Calculated properties

Neutral cobalt on the iridium site in Fe4IrCoSi2 (space group No. 115) (32 atoms/cell) was studied in DFT-r2SCAN, where its largest displacement magnitude among host-lattice atoms equals 0.080 Å.

Within DFT-r2SCAN, a neutral sulfur interstitial in La2NiS (space group No. 63) (32 atoms/cell) is found to have a largest displacement magnitude among host-lattice atoms of 1.070 Å.

Within DFT-r2SCAN, neutral interstitial lithium in Ga3AsSb2 (space group No. 25) (24 atoms/cell) is found to have a largest displacement magnitude among host-lattice atoms of 0.096 Å.

Within r2SCAN+D3(BJ), neutral interstitial hydrogen in CaOBr (space group No. 12) (24 atoms/cell) is found to have a largest displacement magnitude among host-lattice atoms of 0.418 Å.

A neutral tellurium interstitial in Cd5Zn3Se6Te2 (space group No. 160) (48 atoms/cell) was studied in DFT-HSE06, where its largest displacement magnitude among host-lattice atoms equals 1.846 Å.

Within DFT-r2SCAN, neutral magnesium on the zinc site in MgLaZn2In (space group No. 119) (25 atoms/cell) is found to have a largest displacement magnitude among host-lattice atoms of 0.112 Å.

Within DFT-r2SCAN, neutral interstitial oxygen in ordered W0.5Mo1.5C (space group No. 3) (24 atoms/cell) is found to have a largest displacement magnitude among host-lattice atoms of 0.213 Å.

Within DFT-PBEsol, a neutral sodium interstitial in Na4UO5 (space group No. 87) (40 atoms/cell) is found to have a largest displacement magnitude among host-lattice atoms of 0.499 Å.

Within DFT-r2SCAN, a neutral magnesium interstitial in Mg2AgGeTe4 (space group No. 121) (32 atoms/cell) is found to have a largest displacement magnitude among host-lattice atoms of 3.016 Å.

Within DFT-r2SCAN, neutral interstitial hydrogen in Sc5Sn2Sb (space group No. 140) (32 atoms/cell) is found to have a largest displacement magnitude among host-lattice atoms of 0.015 Å.

Within DFT-r2SCAN, a neutral indium interstitial in In2Al5P2As5 (space group No. 8) (42 atoms/cell) is found to have a largest displacement magnitude among host-lattice atoms of 0.505 Å.

A neutral rhodium interstitial in La2Rh4InSn3 (space group No. 115) (30 atoms/cell) was studied in DFT-PBEsol, where its largest displacement magnitude among host-lattice atoms equals 2.040 Å.

Neutral interstitial fluorine in Cs3NbO8 (space group No. 121) (24 atoms/cell) was studied in DFT-r2SCAN, where its largest displacement magnitude among host-lattice atoms equals 1.909 Å.

Within DFT-r2SCAN, neutral interstitial hydrogen in ScPdAuAg (space group No. 119) (32 atoms/cell) is found to have a largest displacement magnitude among host-lattice atoms of 0.060 Å.

Within DFT-r2SCAN, a neutral zinc vacancy (site 2 of 3) in Sr4Zn3Si (space group No. 25) (32 atoms/cell) is found to have a largest displacement magnitude among host-lattice atoms of 0.228 Å.

A neutral gallium interstitial in YGa6 (space group No. 125) (28 atoms/cell) was studied in DFT-r2SCAN (remark: doubtful: the result may have an error that comes from the set-up or the analysis), where its largest displacement magnitude among host-lattice atoms equals 1.816 Å.

Within DFT-r2SCAN, a neutral fluorine vacancy (next to 1 Al) in Na2MgAlF7 weberite (44 atoms/cell) is found to have a largest displacement magnitude among host-lattice atoms of 0.237 Å.

Within DFT-PBEsol, neutral interstitial xenon in FeCo2Al4 (space group No. 139) (28 atoms/cell) is found to have a largest displacement magnitude among host-lattice atoms of 0.475 Å.

Neutral interstitial lithium in HfSn2S6 (space group No. 164) (36 atoms/cell) was studied in r2SCAN+D3(BJ), where its largest displacement magnitude among host-lattice atoms equals 0.204 Å.

A neutral tellurium interstitial in La2BiSbTe2 (space group No. 115) (24 atoms/cell) was studied in DFT-r2SCAN, where its largest displacement magnitude among host-lattice atoms equals 1.012 Å.

Neutral interstitial oxygen in NbMoS2Se2 (space group No. 25) (24 atoms/cell) was studied in r2SCAN+D3(BJ), where its largest displacement magnitude among host-lattice atoms equals 0.294 Å.

Within DFT-r2SCAN, a neutral tellurium interstitial in MgCd2Se2Te (space group No. 156) (24 atoms/cell) is found to have a largest displacement magnitude among host-lattice atoms of 1.424 Å.

Within DFT-r2SCAN, a neutral tellurium interstitial in Sc3Sb2Te (space group No. 194) (48 atoms/cell) is found to have a largest displacement magnitude among host-lattice atoms of 0.500 Å.

Within DFT-r2SCAN, neutral interstitial hydrogen in Sc8C2O (space group No. 12) (33 atoms/cell) is found to have a largest displacement magnitude among host-lattice atoms of 0.019 Å.

Within DFT-r2SCAN, neutral interstitial helium in Y8Ru (space group No. 189) (27 atoms/cell) is found to have a largest displacement magnitude among host-lattice atoms of 0.554 Å.

A neutral indium vacancy (site 1 of 5) in In5N2As2Sb (space group No. 8) (30 atoms/cell) was studied in DFT-PBEsol, where its largest displacement magnitude among host-lattice atoms equals 0.540 Å.

Within r2SCAN+D3(BJ), a neutral tellurium interstitial in WMo3S7Te (space group No. 6) (24 atoms/cell) (remark: doubtful: the cells may differ in a second way, such as a distortion that only some of them made, so their differences needn't come from the stated change) is found to have a largest displacement magnitude among host-lattice atoms of 3.046 Å.

A neutral copper vacancy in CaCuBi (space group No. 62) (24 atoms/cell) was studied in DFT-PBEsol, where its largest displacement magnitude among host-lattice atoms equals 0.144 Å.

Within DFT-r2SCAN, a neutral phosphorus interstitial in InAl5P6 (space group No. 21) (24 atoms/cell) is found to have a largest displacement magnitude among host-lattice atoms of 0.668 Å.

A neutral lanthanum interstitial in La3Pt4Ge4 (space group No. 71) (33 atoms/cell) was studied in DFT-r2SCAN, where its largest displacement magnitude among host-lattice atoms equals 1.249 Å.

Within DFT-r2SCAN, a neutral nitrogen vacancy (site 5 of 6) in Ga2B5N6As (space group No. 8) (42 atoms/cell) is found to have a largest displacement magnitude among host-lattice atoms of 0.336 Å.

A neutral At interstitial in BaH2At (space group Cm) (32-atom cell) was studied in DFT-PBEsol (remark: doubtful: the cell, or its vacuum, may be too small for this result), where its largest displacement magnitude among host-lattice atoms equals 0.691 Å.